Calculated properties

Task: estimate the r2SCAN result for YAlO₂S [#99] (biaxially strained by -3.6% in the (001) plane, cell otherwise fixed).
Answer: onset of the high-absorption region (α ≥ 10/μm) 4.855 eV, power reflection coefficient at 589 nm 13.84 %, n(589 nm) 2.185, k at 589 nm 0.000, n(193 nm) 2.822 and k at 193 nm 0.854

Task: estimate the r2SCAN result for VO [#186] (remark: doubtful).
Answer: total energy with respect to the R3̄m structure 33.01 meV atom⁻¹

Task: estimate the r2SCAN result for Ni₆Zn₂N [#123].
Answer: E_form -0.15 eV/atom

Q: What does SG4 give for Sc2InAuSe4 [P2/m]?
A: The DOS near EF (about ±0.2 eV) is 0.143 states/eV per atom.

Task: estimate the LDA result for C₁₂H₁₀Cl₂ZnN₂O₄ [#2].
Answer: electron band mass 2.33 mₑ

Q: What does r2SCAN give for Cs₂Hg₂Br₂I₃Cl [#6]?
A: The shortest center-to-vertex distance in the I coordination polyhedron is 2.743 angstrom and the maximum distance from I to its first-shell neighbors is 2.789 angstrom.

Q: What does LDA give for K₂Sc₂Bi₂S [#139]?
A: The DOS near EF (about ±0.2 eV) is 0.244 states/eV per atom.

Q: What does PBEsol give for a 2D form of WMoS₄?
A: The E_form is -0.95 eV/atom.